1. Ga$_{7}$P$_{5}$As$_{2}$ [R3m]: DFT-PBE CBM effective mass 0.08 m_e
2. fluorite cadmium(II) fluoride [Fm-3m], under 4 GPa pressure: DFT-PBEsol CBM effective mass 0.37 m_e [measured: CdF2 (Fm-3m) at ambient pressure: electron mass = 0.4 m_e]
3. Sn$_{4}$TiS$_{10}$ [P-3m1]: GLLB-SC CBM effective mass 1.02 m_e
4. MoHfO$_{5}$ [Pm], (001) plane strained biaxially by -0.75%: DFT-PBEsol (remark: doubtful) CBM effective mass 0.73 m_e
5. orthorhombic tridymite (silicon dioxide) [C222$_{1}$], uniaxial strain ε = +1% along [010]: DFT-PBE CBM effective mass 0.55 m_e [measured: SiO2 (amorphous): electron mass = 0.5 m_e (film, tunnelling effective mass, thermally grown thin oxide, Fowler-Nordheim tunnelling)]
6. cubic perovskite CsCdF3 [Pm-3m], +1% biaxial strain in the (001) plane: DFT-PBEsol CBM effective mass 0.40 m_e
7. α-silicon nitride [P31c], (11-20) plane strained biaxially by +1.6%: DFT-PBE CBM effective mass 0.46 m_e [measured: Si3N4 (amorphous): electron mass = 0.5 m_e (film, approximate value)]
8. Al$_{2}$YScO$_{6}$ [P4/mmm]: optB88-vdW CBM effective mass 0.72 m_e